Calculated properties

[r2SCAN] orthorhombic tridymite (SiO2) (space group C2221), (110) surface, 4.4 Å film: EA = 2.5 eV [experiment: SiO2 (amorphous): electron affinity = 0.9 eV (300 K, approximate)]
[LDA] rhombohedral Sb2Se3, two-dimensional crystal, layer count 1: EA = 5.0 eV [experiment: Sb2Se3 (Pnma): electron affinity = 4.15 eV]
[PBEsol] NaCl-type SrO(001) surface, thickness t = 12.8 Å: EA = 1.1 eV [experiment: SrO (Fm-3m): electron affinity = 1 eV]
[PBEsol+D3(BJ)] Cd2As2O7, (110) film, about 11 Å thick, with S for the outermost O: EA = 4.9 eV
[PBE+D3] Ga2SeS (space group No. 156), two-dimensional crystal, 3-layer stack (remark: doubtful): EA = 4.5 eV
[PBE+D3] cubic SnO2(001) surface (space group No. 205), thickness t = 7.7 Å: EA = 6.9 eV [experiment: SnO2 (P42/mnm): electron affinity = 4.8 eV]
[PBE] Y2HfO5(001) surface (space group No. 63), thickness t = 10.9 Å: EA = 1.3 eV
[PBE] CuNbO3(100) surface (space group No. 12), thickness t = 5.1 Å: EA = 4.2 eV
[LDA] W2S3Se (space group No. 31), two-dimensional crystal, layer count 1 (remark: doubtful): EA = 3.8 eV
[PBE] SnGe(001) surface (space group No. 51), H-terminated 6.3 Å slab: EA = 4.4 eV
[WC] GeSb2Se4 (space group No. 160), two-dimensional crystal, layer count 1 (remark: doubtful): EA = 4.8 eV
[LDA] Nb2O5 (space group Pmmn), (010) surface, 12.9 Å film: EA = 4.8 eV [experiment: Nb2O5 (phase not stated): electron affinity = 4.25 eV (from conduction band minimum versus vacuum)]
[PBE+D3(BJ)] 1T-HfS2 (space group No. 164), two-dimensional crystal, 3-layer stack: EA = 5.2 eV
[HSEsol] InGaSb2(11-20) surface (space group No. 156), thickness t = 4.5 Å: EA = 3.7 eV
[HSE06@PBE] 2H-SiC (space group P63mc), (11-20) surface, 7.7 Å film, hydrogen-capped: EA = 1.7 eV
[LDA] MgHgS2(11-20) surface (space group No. 160), thickness t = 6.1 Å: EA = 4.3 eV
[PBEsol] Na4H3F(110) surface (space group No. 123), thickness t = 9.5 Å: EA = 0.9 eV
[PBE] GaAlSb2(11-20) surface (space group No. 156), thickness t = 6.6 Å: EA = 4.5 eV
[rVV10] MgSn5O6 (space group No. 25), two-dimensional crystal, layer count 1 (remark: doubtful: it relaxed to a cell whose proportions differ from the given one's by over 8%): EA = 2.9 eV
[PBE] Cs3BrI2 (space group Cmmm), (100) surface, 15.7 Å film: EA = 1.4 eV
[PBEsol] scheelite-type ZrGeO4(001) surface, thickness t = 7.9 Å: EA = 3.7 eV
[PBE] ferroelectric LiTaO3 (space group R3c), (11-20) surface, 7.7 Å film: EA = 3.8 eV
[PBE] CsCl-type CsI (space group Pm-3m), (110) surface, 16.5 Å film: EA = 1.6 eV [experiment: CsI (Pm-3m): electron affinity = 0.1 eV]
[PBE+D3(BJ)] W2MoS6 (space group No. 8), two-dimensional crystal, 2-layer stack (remark: doubtful): EA = 3.9 eV
[PBE] rutile CrO2(001) surface (space group No. 136), thickness t = 4.4 Å: EA = 5.9 eV
[r2SCAN] InGa4As5(11-20) surface (space group No. 160), thickness t = 6.1 Å: EA = 4.7 eV
[MS2] BP (space group No. 194), two-dimensional crystal, 3-layer stack: EA = 4.8 eV
[r2SCAN] SnGe3(11-20) surface (space group No. 156), H-terminated 4.2 Å slab: EA = 2.7 eV
[PBE] wurtzite MgTe (space group P63mc), (10-10) surface, 16.0 Å film: EA = 3.4 eV
[LDA] InGaP2(11-20) surface (space group No. 156), thickness t = 4.0 Å: EA = 3.9 eV
[r2SCAN] beta-Sn3N4(0001) surface, thickness t = 3.5 Å: EA = 4.7 eV
[r2SCAN+D3(BJ)] Mg2SnSiN4 (space group I-4), (100) surface, 9.4 Å film: EA = 5.1 eV